Calculated properties

Compound, Symmetry, System, Functional, Remark, Surface energy per unit area [J/m²]
chalcopyrite CuBSe2, I-42d, "(110) surface, 5.6 Å film", HSE06, -, 0.3
AlGeO₃, "P3̄1m, No. 162", "(112̄0) face, slab thickness = 9.7 Å", PBEsol, -, 1.5
YZn₂Ge₂, "Cmcm, No. 63", "(001) face, slab thickness = 7.9 Å", HSEsol, doubtful: it includes the strain energy of another functional's geometry, 1.2
NaIO₃, "Pnma, No. 62", "(100) face, slab thickness = 9.6 Å", r2SCAN+rVV10, -, 0.5